{"compound": "amorphous Al₂O₃ with 7.2 F atoms/nm²", "system": "As atom (bonded to 3 H, and to Al of the surface) of intact adsorbed AsH3, surface concentration Γ = 0.90 nm⁻²", "method": "r2SCAN ΔSCF on r2SCAN+rVV10 geometries", "remark": "not checked against measurements; one small patch, and a learned potential made the glass; the surface is metastable, as it has a lower form", "ΔEB(As 3d5/2) relative to As bound to 3 H in AsH₃(g) [eV]": 1.14, "initial-state contribution to the As 3d5/2 core-level shift relative to As bonded to 3 H in gas-phase AsH₃ [eV]": 2.20, "As 3d5/2 final-state shift (screening part only) vs. As bonded to 3 H in AsH₃(g) [eV]": -1.06}
{"compound": "amorphous oxide with a metal composition of In:Ga:Zn = 2:1:2", "system": "O atom (of a hydroxyl; neighbours Zn at 1.92 Å (which has 4 O), In at 2.46 Å (4 O), In at 2.59 Å (6 O); H at 0.992 Å; 0.99 Å from the defect) at interstitial H (charge -1; as a hydroxyl; nearest metals Zn at 2.5 Å, In at 2.8 Å, In at 3.0 Å, In at 3.1 Å and Zn at 3.2 Å)", "method": "LAK ΔSCF on r2SCAN geometries", "remark": "a learned potential made the glass; metals trap two of the electrons, and in HSE06 such forms are almost never as stable as charge +1; without the cell's charged background, about 0.2 eV higher per unit of positive charge", "O 1s chemical shift in binding energy, referenced to the average of all O sites in the defect-free film [eV]": 0.48}
{"compound": "(101)-oriented alpha-cristobalite SiO₂ with 4.9 Q3 Si-OH surface sites per nm²", "system": "band of the skeletal bend at CH bonded to two C and Hf (the lower in wavenumber of 2 such; 4 modes per cell) at the reacting site after the step O-H* + HfCp2Me2 → O-Hf(C5H5)2Me* + CH4, supercell cross-section 1.6 nm²", "method": "PBEsol", "remark": "not checked against measurements; the product may have lower forms", "infrared band strength per cell for out-of-plane polarisation [km/mol]": 0.7}
{"compound": "Ta4N5", "space_group": "I4/m", "system": "dissolved Sc, rich limits set by the pure elements or spontaneous vacancies, ignoring other compounds", "method": "RPBE on r2SCAN geometries", "remark": "not checked against measurements; this route is in doubt", "equilibrium activation energy for diffusion by the interstitial mechanism, relative to its most stable site (Ta-rich limit) [eV]": 5.48, "equilibrium activation energy for diffusion by the interstitial mechanism, relative to its most stable site (N-rich limit) [eV]": 7.24}